With DFT (LDA), we obtain for triclinic Cl2 I2 Pb1 Sn1 (P-1) a mixing energy relative to PbClI and SnClI in the C2/m structure of -0.117 meV per atom, a hole effective mass mh* harmonically averaged over directions of 1.447 m_0 and a highest phonon frequency at q = 0 for the cell used in the calculation of 199.7 1/cm.